Relaxed structures from a DFT study of interstitial Co at the 90° Shockley partial in Si (Fd-3m)

They can include metastable forms and reference structures, such as a clean host or a free molecule. Learned potentials proposed many of the starting structures, and made any amorphous part.

The defect in the dipole's cell (CoSi576, charge +1, net moment 2 μB), relaxed in r2SCAN:
577
Lattice="18.8433 -18.9121 -0.0004 21.0148 18.9121 -0.0003 0 0 15.3992" pbc="T T T"
Si 23.083 -12.99 0.044
Si 18.672 -12.201 0.041
Si 25.256 -12.157 0.034
Si 11.93 -9.847 0.034
Si 14.169 -9.047 0
Si 9.706 -5.787 0.048
Si 30.719 5.801 0.048
Si 26.256 9.059 0
Si 28.495 9.859 0.034
Si 15.17 12.168 0.025
Si 21.755 12.211 0.041
Si 17.345 12.999 0.046
Si 21.007 -16.15 0.105
Si 16.558 -15.346 0.095
Si 16.456 -12.987 0.05
Si 7.475 -6.654 0.053
Si 9.695 -3.371 0.068
Si 31.788 -2.874 0.121
Si 5.068 -2.748 0.111
Si 35.36 2.763 0.11
Si 8.646 2.896 0.127
Si 30.728 3.384 0.069
Si 4.341 3.569 0.103
Si 32.95 6.667 0.053
Si 23.97 12.999 0.05
Si 17.254 15.351 0.091
Si 23.871 15.359 0.096
Si 19.427 16.165 0.104
Si 37.949 -0.39 0.197
Si 2.482 0.404 0.198
Si 4.739 -0.392 0.264
Si 35.693 0.408 0.26
Si 31.334 -0.602 0.543
Si 9.089 0.618 0.533
Si 29.071 -0.611 1.423
Si 11.36 0.627 1.421
Si 15.744 -0.395 1.686
Si 22.412 -0.384 1.747
Si 18.006 0.396 1.748
Si 24.674 0.409 1.685
Si 26.356 -5.93 1.84
Si 26.428 -3.599 1.796
Si 13.148 -3.473 1.822
Si 19.899 -3.54 1.822
Si 28.64 -2.889 1.792
Si 15.449 -2.741 1.815
Si 22.134 -2.732 1.811
Si 18.286 2.745 1.81
Si 24.972 2.754 1.815
Si 11.776 2.909 1.781
Si 27.272 3.486 1.821
Si 13.991 3.593 1.798
Si 20.522 3.551 1.822
Si 14.055 5.932 1.839
Si 15.294 -9.836 1.93
Si 21.944 -9.845 1.916
Si 28.504 -9.807 1.861
Si 17.526 -9.053 1.917
Si 24.14 -9.04 1.904
Si 30.746 -6.863 1.862
Si 17.558 -6.69 1.873
Si 24.152 -6.698 1.862
Si 13.085 -5.853 1.878
Si 19.791 -5.899 1.863
Co 30.715 -4.503 1.852
Si 20.631 5.91 1.863
Si 27.338 5.867 1.878
Si 16.26 6.702 1.862
Si 22.864 6.702 1.873
Si 9.683 6.789 1.857
Si 16.285 9.047 1.905
Si 22.899 9.065 1.917
Si 11.902 9.744 1.86
Si 25.13 9.849 1.93
Si 18.481 9.853 1.916
Si 17.695 -16.14 2.029
Si 19.893 -15.348 2.022
Si 13.092 -13.012 1.984
Si 19.785 -12.993 1.972
Si 15.319 -12.207 1.969
Si 21.983 -12.199 1.963
Si 10.814 -9.024 1.96
Si 10.827 -6.619 1.961
Si 32.928 -5.986 1.964
Si 6.319 -5.886 1.984
Si 6.245 -3.513 2.023
Si 35.04 -2.734 2.035
Si 8.466 -2.649 2.03
Si 31.961 2.668 2.03
Si 5.437 2.767 2.038
Si 34.184 3.528 2.022
Si 7.566 3.657 2.04
Si 7.504 5.988 1.966
Si 29.596 6.631 1.961
Si 29.61 9.036 1.96
Si 18.444 12.206 1.963
Si 25.107 12.219 1.969
Si 20.641 13.004 1.972
Si 20.537 15.359 2.022
Si 22.734 16.154 2.029
Si 32.92 -3.623 2.051
Si 1.412 -0.399 2.117
Si 39.019 0.412 2.116
Si 34.627 -0.395 2.214
Si 5.805 0.421 2.212
Si 8.085 -0.311 2.393
Si 32.345 0.331 2.394
Si 12.374 -0.304 3.416
Si 28.039 0.32 3.414
Si 25.748 -0.393 3.584
Si 14.668 0.405 3.586
Si 16.551 -3.538 3.746
Si 23.202 -3.529 3.737
Si 18.812 -2.749 3.743
Si 25.425 -2.736 3.711
Si 12.025 -2.646 3.739
Si 19.082 -0.398 3.679
Si 21.337 0.411 3.679
Si 14.998 2.748 3.715
Si 28.398 2.661 3.737
Si 21.609 2.762 3.743
Si 17.22 3.539 3.739
Si 23.87 3.55 3.746
Si 10.773 3.755 3.732
Si 18.637 -9.841 3.847
Si 25.223 -9.824 3.835
Si 20.852 -9.048 3.836
Si 27.422 -9.05 3.792
Si 14.198 -6.666 3.808
Si 20.881 -6.69 3.793
Si 27.417 -6.728 3.762
Si 29.642 -6.062 3.775
Si 16.452 -5.901 3.793
Si 23.095 -5.885 3.783
Si 29.611 -3.727 3.798
Si 17.325 5.896 3.782
Si 23.971 5.913 3.793
Si 10.778 6.061 3.771
Si 12.999 6.731 3.77
Si 19.539 6.699 3.793
Si 26.225 6.678 3.807
Si 13.009 9.051 3.802
Si 19.573 9.058 3.836
Si 15.201 9.837 3.832
Si 21.787 9.852 3.847
Si 16.558 -15.346 3.946
Si 16.456 -12.987 3.9
Si 23.082 -12.991 3.894
Si 18.672 -12.201 3.891
Si 25.255 -12.159 3.885
Si 11.93 -9.847 3.884
Si 14.169 -9.047 3.85
Si 7.475 -6.654 3.903
Si 9.706 -5.787 3.898
Si 9.695 -3.371 3.918
Si 30.728 3.383 3.918
Si 30.718 5.8 3.898
Si 32.95 6.666 3.903
Si 26.256 9.059 3.85
Si 28.495 9.859 3.884
Si 15.168 12.173 3.898
Si 21.755 12.212 3.891
Si 17.344 13.001 3.893
Si 23.97 12.999 3.9
Si 23.871 15.359 3.946
Si 21.007 -16.151 3.955
Si 31.781 -2.88 3.981
Si 5.067 -2.748 3.961
Si 37.95 -0.39 4.048
Si 2.482 0.404 4.048
Si 35.36 2.763 3.961
Si 8.646 2.896 3.978
Si 4.34 3.568 3.953
Si 17.253 15.353 3.963
Si 19.427 16.165 3.957
Si 4.739 -0.392 4.114
Si 35.694 0.408 4.118
Si 31.324 -0.6 4.374
Si 9.089 0.618 4.383
Si 29.058 -0.6 5.27
Si 11.36 0.627 5.271
Si 15.744 -0.395 5.536
Si 24.675 0.408 5.536
Si 22.413 -0.384 5.597
Si 18.006 0.396 5.597
Si 11.776 2.909 5.631
Si 13.991 3.593 5.649
Si 28.518 -9.8 5.714
Si 30.751 -6.787 5.712
Si 17.558 -6.691 5.723
Si 24.163 -6.694 5.711
Si 13.085 -5.853 5.728
Si 19.791 -5.899 5.714
Si 26.37 -5.926 5.691
Si 26.415 -3.588 5.651
Si 13.148 -3.473 5.672
Si 19.9 -3.54 5.671
Si 28.619 -2.869 5.685
Si 15.449 -2.74 5.665
Si 22.137 -2.733 5.659
Si 18.286 2.745 5.66
Si 24.973 2.753 5.664
Si 27.273 3.485 5.671
Si 20.521 3.551 5.672
Si 14.055 5.931 5.691
Si 20.631 5.91 5.713
Si 27.339 5.866 5.727
Si 16.259 6.704 5.711
Si 22.864 6.702 5.723
Si 9.685 6.796 5.708
Si 11.901 9.808 5.714
Si 13.091 -13.015 5.834
Si 19.786 -12.992 5.822
Si 15.318 -12.208 5.819
Si 21.983 -12.198 5.813
Si 15.293 -9.837 5.78
Si 21.945 -9.844 5.765
Si 17.525 -9.054 5.767
Si 10.814 -9.024 5.81
Si 24.141 -9.038 5.755
Si 10.827 -6.619 5.811
Si 32.924 -5.983 5.827
Si 6.319 -5.886 5.834
Si 7.506 5.991 5.816
Si 29.596 6.631 5.811
Si 16.283 9.049 5.754
Si 29.61 9.036 5.81
Si 22.899 9.065 5.767
Si 25.13 9.849 5.779
Si 18.479 9.854 5.766
Si 18.442 12.207 5.814
Si 25.107 12.219 5.819
Si 20.64 13.004 5.821
Si 17.695 -16.14 5.879
Si 19.893 -15.348 5.872
Si 32.86 -3.656 5.895
Si 6.245 -3.514 5.873
Si 34.986 -2.755 5.888
Si 8.466 -2.649 5.88
Si 31.958 2.657 5.877
Si 5.437 2.768 5.888
Si 34.18 3.524 5.872
Si 7.566 3.659 5.89
Si 20.537 15.359 5.875
Si 22.733 16.153 5.879
Si 1.411 -0.399 5.967
Si 39.019 0.412 5.967
Si 34.621 -0.409 6.062
Si 5.805 0.421 6.062
Si 8.085 -0.311 6.243
Si 32.339 0.317 6.239
Si 12.374 -0.304 7.266
Si 28.044 0.321 7.272
Si 25.75 -0.393 7.437
Si 14.668 0.405 7.437
Si 19.082 -0.398 7.529
Si 21.337 0.41 7.529
Si 27.419 -9.052 7.64
Si 20.884 -6.69 7.642
Si 27.423 -6.733 7.62
Si 29.64 -6.055 7.62
Si 16.452 -5.901 7.643
Si 23.099 -5.886 7.632
Si 29.655 -3.751 7.6
Si 16.552 -3.538 7.595
Si 23.197 -3.529 7.59
Si 18.813 -2.749 7.592
Si 25.417 -2.735 7.57
Si 12.025 -2.646 7.589
Si 14.998 2.749 7.566
Si 28.399 2.662 7.589
Si 21.609 2.761 7.593
Si 17.22 3.54 7.588
Si 23.87 3.55 7.595
Si 10.773 3.756 7.582
Si 17.325 5.896 7.631
Si 23.971 5.913 7.642
Si 10.779 6.061 7.62
Si 12.997 6.739 7.618
Si 19.539 6.7 7.643
Si 13.002 9.06 7.64
Si 23.081 -12.992 7.744
Si 18.671 -12.201 7.741
Si 25.254 -12.16 7.735
Si 11.93 -9.847 7.734
Si 18.637 -9.841 7.696
Si 25.223 -9.827 7.684
Si 14.169 -9.047 7.7
Si 20.852 -9.048 7.685
Si 14.198 -6.666 7.658
Si 9.706 -5.787 7.748
Si 30.719 5.798 7.747
Si 26.225 6.678 7.657
Si 19.572 9.058 7.686
Si 26.256 9.059 7.7
Si 15.199 9.832 7.685
Si 21.787 9.852 7.697
Si 28.495 9.858 7.734
Si 15.176 12.164 7.743
Si 21.754 12.212 7.741
Si 17.346 13.003 7.745
Si 23.969 12.999 7.75
Si 21.006 -16.151 7.805
Si 16.556 -15.347 7.796
Si 16.456 -12.987 7.75
Si 7.475 -6.655 7.753
Si 9.695 -3.371 7.768
Si 31.778 -2.883 7.83
Si 5.067 -2.748 7.811
Si 35.359 2.76 7.81
Si 8.646 2.896 7.827
Si 30.729 3.381 7.767
Si 4.34 3.567 7.803
Si 32.95 6.666 7.753
Si 17.242 15.354 7.803
Si 23.87 15.359 7.797
Si 19.418 16.164 7.805
Si 37.945 -0.391 7.897
Si 2.481 0.404 7.898
Si 4.738 -0.392 7.964
Si 35.688 0.405 7.963
Si 31.334 -0.606 8.232
Si 9.09 0.618 8.233
Si 29.064 -0.614 9.121
Si 11.36 0.628 9.121
Si 15.744 -0.396 9.386
Si 22.413 -0.384 9.447
Si 18.006 0.396 9.447
Si 24.675 0.409 9.386
Si 26.368 -5.924 9.54
Si 26.428 -3.587 9.499
Si 13.149 -3.473 9.521
Si 19.898 -3.54 9.522
Si 28.64 -2.893 9.486
Si 15.45 -2.741 9.514
Si 22.133 -2.733 9.511
Si 18.286 2.745 9.51
Si 24.973 2.754 9.514
Si 11.776 2.91 9.481
Si 27.273 3.487 9.521
Si 13.99 3.597 9.498
Si 20.522 3.551 9.522
Si 14.053 5.936 9.539
Si 15.294 -9.837 9.629
Si 21.945 -9.844 9.615
Si 28.519 -9.8 9.561
Si 17.526 -9.054 9.616
Si 24.141 -9.038 9.604
Si 30.74 -6.79 9.558
Si 17.56 -6.691 9.573
Si 24.163 -6.695 9.562
Si 13.085 -5.853 9.578
Si 19.793 -5.899 9.563
Si 20.631 5.91 9.563
Si 27.339 5.867 9.577
Si 16.259 6.701 9.561
Si 22.864 6.701 9.573
Si 9.684 6.796 9.557
Si 16.284 9.044 9.604
Si 22.899 9.064 9.616
Si 11.902 9.807 9.562
Si 25.13 9.848 9.629
Si 18.478 9.854 9.616
Si 17.694 -16.141 9.728
Si 19.892 -15.348 9.722
Si 13.092 -13.014 9.683
Si 19.785 -12.993 9.672
Si 15.319 -12.207 9.669
Si 21.983 -12.199 9.662
Si 10.815 -9.024 9.66
Si 10.827 -6.619 9.661
Si 32.917 -5.982 9.666
Si 6.318 -5.886 9.683
Si 32.862 -3.651 9.741
Si 6.245 -3.514 9.722
Si 34.988 -2.756 9.738
Si 8.466 -2.649 9.729
Si 31.96 2.661 9.729
Si 5.437 2.768 9.738
Si 34.181 3.526 9.722
Si 7.566 3.659 9.74
Si 7.506 5.99 9.666
Si 29.597 6.629 9.66
Si 29.611 9.034 9.659
Si 18.445 12.208 9.663
Si 25.106 12.219 9.669
Si 20.641 13.004 9.672
Si 20.532 15.36 9.722
Si 22.73 16.153 9.729
Si 1.41 -0.399 9.816
Si 39.016 0.411 9.815
Si 34.622 -0.41 9.912
Si 5.805 0.421 9.912
Si 8.085 -0.311 10.092
Si 32.343 0.325 10.09
Si 12.374 -0.305 11.115
Si 28.044 0.323 11.111
Si 25.752 -0.393 11.286
Si 14.668 0.405 11.285
Si 29.655 -3.75 11.425
Si 16.552 -3.538 11.446
Si 23.198 -3.529 11.439
Si 18.813 -2.749 11.443
Si 25.418 -2.735 11.411
Si 12.025 -2.646 11.438
Si 19.083 -0.398 11.379
Si 21.338 0.411 11.379
Si 14.998 2.748 11.413
Si 28.399 2.662 11.437
Si 21.609 2.761 11.443
Si 17.22 3.539 11.439
Si 23.87 3.55 11.446
Si 10.773 3.756 11.432
Si 18.637 -9.841 11.546
Si 25.223 -9.826 11.533
Si 27.419 -9.052 11.487
Si 14.169 -9.047 11.55
Si 20.852 -9.048 11.535
Si 14.198 -6.666 11.507
Si 20.884 -6.69 11.493
Si 27.424 -6.732 11.468
Si 29.642 -6.054 11.471
Si 16.453 -5.901 11.492
Si 23.099 -5.886 11.482
Si 17.325 5.896 11.481
Si 23.971 5.912 11.493
Si 10.779 6.062 11.47
Si 12.997 6.74 11.469
Si 19.539 6.699 11.492
Si 26.226 6.677 11.508
Si 13.001 9.062 11.489
Si 19.573 9.058 11.535
Si 26.256 9.058 11.55
Si 15.199 9.831 11.533
Si 21.787 9.852 11.546
Si 16.556 -15.347 11.645
Si 16.456 -12.987 11.6
Si 23.081 -12.992 11.594
Si 18.671 -12.201 11.591
Si 25.254 -12.16 11.584
Si 11.93 -9.847 11.584
Si 7.475 -6.655 11.603
Si 9.706 -5.787 11.597
Si 9.696 -3.371 11.618
Si 30.729 3.381 11.618
Si 30.719 5.798 11.598
Si 32.95 6.666 11.602
Si 28.495 9.858 11.583
Si 15.177 12.163 11.577
Si 21.755 12.212 11.591
Si 17.346 13.003 11.593
Si 23.97 12.999 11.6
Si 23.871 15.359 11.644
Si 21.006 -16.151 11.654
Si 31.777 -2.884 11.677
Si 5.067 -2.748 11.66
Si 37.946 -0.391 11.747
Si 2.481 0.404 11.747
Si 35.359 2.76 11.66
Si 8.647 2.896 11.677
Si 4.34 3.568 11.652
Si 17.241 15.354 11.652
Si 19.418 16.164 11.656
Si 4.738 -0.392 11.813
Si 35.689 0.404 11.812
Si 31.337 -0.606 12.08
Si 9.09 0.618 12.082
Si 29.067 -0.599 12.966
Si 11.36 0.627 12.97
Si 15.744 -0.395 13.235
Si 24.677 0.408 13.236
Si 26.416 -3.589 13.346
Si 28.621 -2.876 13.293
Si 22.415 -0.384 13.298
Si 18.006 0.396 13.297
Si 11.776 2.909 13.33
Si 13.991 3.592 13.347
Si 28.518 -9.799 13.409
Si 30.748 -6.782 13.407
Si 17.558 -6.691 13.422
Si 24.163 -6.695 13.413
Si 13.085 -5.853 13.427
Si 19.791 -5.899 13.412
Si 26.37 -5.926 13.389
Si 13.148 -3.473 13.371
Si 19.9 -3.54 13.372
Si 15.449 -2.74 13.364
Si 22.136 -2.733 13.361
Si 18.286 2.745 13.36
Si 24.973 2.753 13.365
Si 27.274 3.484 13.372
Si 20.521 3.551 13.371
Si 14.055 5.93 13.385
Si 20.631 5.91 13.412
Si 27.339 5.865 13.428
Si 16.259 6.702 13.412
Si 22.864 6.702 13.422
Si 9.685 6.796 13.406
Si 11.899 9.811 13.412
Si 13.091 -13.015 13.533
Si 19.786 -12.992 13.521
Si 15.318 -12.208 13.519
Si 21.983 -12.198 13.512
Si 15.294 -9.837 13.479
Si 21.945 -9.844 13.465
Si 17.525 -9.054 13.466
Si 10.815 -9.024 13.509
Si 24.141 -9.038 13.453
Si 10.827 -6.619 13.51
Si 32.925 -5.988 13.506
Si 6.319 -5.886 13.533
Si 7.506 5.991 13.515
Si 29.597 6.631 13.51
Si 16.284 9.047 13.453
Si 29.61 9.036 13.509
Si 22.899 9.065 13.466
Si 25.13 9.849 13.479
Si 18.479 9.853 13.465
Si 18.443 12.207 13.512
Si 25.107 12.219 13.519
Si 20.64 13.004 13.522
Si 17.695 -16.14 13.578
Si 19.893 -15.348 13.571
Si 32.859 -3.664 13.584
Si 6.245 -3.514 13.572
Si 34.984 -2.756 13.587
Si 8.466 -2.649 13.579
Si 31.958 2.658 13.582
Si 5.437 2.768 13.588
Si 34.18 3.524 13.571
Si 7.566 3.659 13.589
Si 20.537 15.359 13.569
Si 22.734 16.153 13.578
Si 1.411 -0.399 13.666
Si 39.018 0.412 13.664
Si 34.623 -0.41 13.762
Si 5.805 0.422 13.762
Si 8.085 -0.311 13.942
Si 32.343 0.318 13.941
Si 12.374 -0.304 14.966
Si 28.049 0.316 14.967
Si 25.754 -0.393 15.137
Si 14.668 0.405 15.136
Si 29.628 -3.718 15.239
Si 19.082 -0.398 15.228
Si 21.337 0.411 15.228
Si 27.423 -9.046 15.334
Si 20.881 -6.69 15.342
Si 27.42 -6.723 15.326
Si 29.644 -6.047 15.32
Si 16.452 -5.901 15.342
Si 23.096 -5.885 15.33
Si 16.551 -3.538 15.295
Si 23.201 -3.529 15.291
Si 18.813 -2.749 15.292
Si 25.424 -2.735 15.266
Si 12.025 -2.646 15.288
Si 14.998 2.748 15.264
Si 28.4 2.659 15.29
Si 21.608 2.762 15.292
Si 17.22 3.539 15.289
Si 23.87 3.55 15.295
Si 10.773 3.755 15.281
Si 17.325 5.896 15.331
Si 23.971 5.913 15.342
Si 10.778 6.06 15.318
Si 12.999 6.729 15.315
Si 19.539 6.699 15.342
Si 13.01 9.049 15.325
Si 18.637 -9.841 15.396
Si 25.224 -9.822 15.383
Si 20.852 -9.048 15.385
Si 14.198 -6.666 15.357
Si 26.225 6.678 15.357
Si 19.573 9.058 15.385
Si 15.202 9.833 15.385
Si 21.787 9.852 15.396
